crystal  space group  method  remark  energy of mixing from ScVAl2Sb2 and ScNbAl2Sb2 in the F222 structure [meV/atom]
Sc2NbVAl4Sb4  C222  DFT (LDA)  doubtful: it includes the strain energy of another functional's geometry  -0.693